{"formula": "the gas-phase reaction AlH2F → AlH2 + F", "xc": "PBE0-D3(BJ)", "interatomic distance from aluminum to the fluorine atom of the leaving ligand in the reactant [Å]": 1.651, "Wiberg-Mayer bond order to the leaving group (total)": 0.66, "relaxed bond stiffness (inverse compliance) of the bond being cleaved [N/m]": 451, "net charge on the dissociating ligand in the undissociated reactant from Bader analysis [e]": -0.88, "unrelaxed electronic dissociation energy [kJ mol⁻¹]": 647}